Calculated properties

[r²SCAN+rVV10] perovskite BaTiO3 where K substitutes for 4 Ba and Ta substitutes for 4 Ti, per 8 formula units, quasi-random site occupation (one cell), zero-stress geometry (remark: not checked against measurements): total energy relative to the perovskite end members (0.5 BaTiO3 + 0.5 KTaO3) = 69.2 meV per formula unit